We ran PBEsol on HSE06 geometries on a F interstitial defect adjacent to a H interstitial defect in monoclinic zirconium dioxide (P21/c) (charge +1, spin 1/2, about C1 symmetry, nucleus: Zr with 7 O at 2.05 to 2.28 Å, 4.29 Å from the atom with the most spin) (remark: the isotropic part is numerically unsure by about 3 MHz; the isotropic part lacks core polarization) and found that its ⁹¹Zr isotropic hyperfine coupling constant is -9.51 MHz. When an O atom (bonded to 2 In, 1 Ga and 1 Zn at 1.86 to 2.30 Å) in amorphous oxide with a metal composition of In:Ga:Zn = 3:1:1 (non-defective cell, melt-quench realization 3) is calculated with r2SCAN (remark: such values missed their lab check; a learned potential made the glass), the ¹⁷O quadrupole coupling C_Q (eQV_zz/h) is -2.42 MHz and the asymmetry ηQ of the quadrupole coupling tensor is 0.70. We ran rev-vdW-DF2 on SiH2I2/CoSi2(110) with mixed Co/Si termination and found that its ΔZPVE on adsorption is 0.01 eV, its q_Bader(ads) is 0.16 e, its work-function difference between the surface with and without the adsorbate, one adsorbate per 1.21 nm² is -0.90 eV and its highest harmonic vibrational frequency of the adsorbate is 2197 1/cm. We ran ωB97M-V//ωB97X-D3(BJ) on the gas-phase dissociative electron attachment e⁻ + Ph → C6H4⁻ (SMILES c1ccccc#1) + H (parent molecule: phenyl radical) (remark: not checked against measurements) and found that its thermodynamic threshold (T = 0 K) is 2.91 eV. When dimethylbis(methylcyclopentadienyl)hafnium adsorbed on OH- and NH-terminated β-Si3N4(0001) (6.0 OH/nm², 6.0 NH/nm²) (1.50 nm² periodic slab, gas held at 10 Pa) is calculated with transition-state theory on rev-vdW-DF2//r²SCAN+rVV10 (remark: not checked against measurements; the slab has a lower form), the log10 of the equilibrium fractional coverage of the molecular (non-dissociated) precursor state at 250 °C, ignoring its reactions is -8.7. We ran r²SCAN+rVV10 on the reaction O-GaEt2* + H2O → O-GaEt(OH)* + C2H6 (co-reactant's ligand exchange; following O-H* + GaEt3 → O-GaEt2* + C2H6; the grafted Ga is bonded to one O and one OH of the surface) on hydroxylated ZnO (wurtzite) (0001), 5.6 bridging OH/nm^2 (lateral cell area of 1.08 nm²) (remark: the polar slab has an unscreened field) and found that its zero-point vibrational contribution to ΔE_ads in the pre-reaction state is 0.14 eV and its ZPE(separated products) − ZPE(separated reactants) is 0.10 eV. When the reaction Rh(hfac)* + O* → Rh* + CF3C(O)2CHC(CF3)O* on Rh(211) (hfac: hexafluoroacetylacetonate) is calculated with rev-vdW-DF2, the breaking Rh-O bond distance at the TS is 4.51 Å, the dTS(C-O), forming bond is 2.14 Å, the magnitude of the TS imaginary frequency with the slab atoms held fixed is 153 1/cm, the net adsorbate charge at the transition state from Bader analysis is -1.47 e and the ZPE difference between transition state and initial state is -0.04 eV. When the reaction Al(OCH3)* + F* + Si(CH3)3(OCH3)(g) → Al(OCH3)2* + SiF(CH3)3(g) at a top Al atom (originally bonded to 4 F and 2 O) on amorphous AlOF (in a rebuilt form of the surface, 1.39 nm² cell) is calculated with RPBE//r²SCAN+rVV10 (remark: not checked against measurements; one site of one small amorphous model), the ligand uptake energy (negative = exothermic) is -0.44 eV. When Au at a substitutional site adjacent to a Si self-interstitial in silicon (defect charge -1, point group C3v) is calculated with HSE06 at r²SCAN's lattice, the defect bond length d_Si-Au from a single-k-point calculation in the 64-site supercell is 2.326 Å. When an isolated neutral Lu–Au atom pair (positive sign corresponds to δ+ on Au, lowest electronic state obtained) is calculated with scalar-relativistic r²SCAN, the μ at 0.45 Å separation is -1.52 D, the μ at 0.5 Å separation is -2.36 D, the μ at 0.6 Å separation is -3.42 D, the μ at 0.7 Å separation is -5.24 D, the μ at 0.8 Å separation is -5.64 D and the μ at 0.9 Å separation is -5.27 D. When the gas-phase dissociative ionization e⁻ + TeCl(NHMe) → Te(NHMe) + Cl⁺ + 2 e⁻ is calculated with CCSD(T)//ωB97X-D3(BJ) (remark: not checked against measurements), the thermodynamic threshold (T = 0 K) is 15.66 eV. We ran PBEsol ΔSCF on r²SCAN+rVV10 geometries on a surface Ru atom (bonded to 2 H, O and 9 Ru; 1.1 Å below the adsorbate-free surface's top heavy atom) beside reacted AsH3 (split into As (on Ru) and 3 × H (on Ru)) on Ru(0001) with one hcp-bound O atom per four top-layer Ru atoms (2×2 periodicity) (coverage 0.99 × 10¹⁴ cm⁻²) (remark: its lab check passed, but had no case like this; other products may be lower) and found that its Fermi-referenced Ru 3d5/2 XPS binding energy calibrated to a single measured peak is 279.99 eV and its Ru 3d5/2 BE shift from the substrate signal is -0.01 eV. We ran ωB97X-D3(BJ) on gaseous GeCl2(NEtMe)⁺ (singlet, cation of: dichloro(ethylmethylamido)germanium) (remark: the ion is at best metastable) and found that its Ge Hirshfeld charge is 0.65 e, its Hirshfeld charge on each Cl atom is 0.05 e and its sum of Hirshfeld atomic charges over the ethylmethylamido ligand is 0.25 e. When perovskite SrTiO3 ((110) film at +0.5% biaxial strain, space group P1, pseudocubic axes a ≤ b) is calculated with PBEsol on r²SCAN+rVV10 geometries (remark: this method missed its lab check; its symmetry isn't settled), the high-frequency dielectric constant along a is 6.22, the high-frequency dielectric constant along b is 6.21 and the ε∞ (E ∥ c) is 6.06. We ran PBEsol + harmonic transition-state theory on rescaled r²SCAN geometries and vibrations on O migration by the interstitial mechanism in TiSi2 (Fddd) (with a the shortest axis and c the longest, in the fastest direction, along [100], under 1 bar of O2, as if the solution stayed dilute and no compound formed) (remark: not checked against measurements; reaching this path from the most stable site may cost more; beyond the dilute limit, so only a formal value) and found that its log₁₀[Φ/(atoms m⁻¹ s⁻¹)] at 100 °C is 24.3, its log₁₀[Φ/(atoms m⁻¹ s⁻¹)] at 400 °C is 21.4 and its log₁₀[Φ/(atoms m⁻¹ s⁻¹)] at 800 °C is 20.2. We ran HSE06 on r²SCAN geometries on an O atom (bonded to 3 In and 1 Zn; 3.16 Å from the defect) at an O vacancy (charge +2; the missing O was bonded to 1 In and 2 Zn; nearest metals Zn at 2.2 Å, Zn at 2.3 Å, In at 2.4 Å, Zn at 3.1 Å and In at 3.1 Å) in amorphous oxide with a metal composition of In:Ga:Zn = 2:1:3 (remark: such values missed their lab check; a learned potential made the glass) and found that its ¹⁷O quadrupole coupling C_Q (eQV_zz/h) is 4.88 MHz.